DFT results

cadmium tin phosphide chalcopyrite (110)
functional: r²SCAN+rVV10
depth of the valence band maximum below the vacuum level in semilocal DFT: 5.36 eV
depth of the conduction band minimum below the vacuum level in semilocal DFT: 4.54 eV
experiment: CdSnP2 (chalcopyrite, I-42d): electron affinity 4.41 eV

Ga3LaMg (I-4m2, tetragonal)
functional: r2SCAN
cell volume per atom: 21.2 A^3/atom

Ba5Al2Si2 (Immm), no spin
functional: r2SCAN
enthalpy of formation: -0.32 eV per atom

NTaZr (001) (P4/nmm, tetragonal)
functional: the study of adsorption in BEEF-vdW (on RPBE's structures)
Bayesian error estimate for the CO adsorption energy (BEEF-vdW): 0.15 eV

Al4Gd (Imma, orthorhombic)
functional: r2SCAN
enthalpy of formation: -0.35 eV per atom

Bi7O48V8YZn16 (P1, triclinic)
functional: r2SCAN
modulus of elasticity in shear: 35 GPa
E-modulus: 92 GPa

CuIn3Se5 (P1, triclinic)
functional: HSE06
net magnetization: 0.00 μB per atom

Zr10N8H (P-1)
functional: r2SCAN
cell volume per atom: 12.7 A^3/atom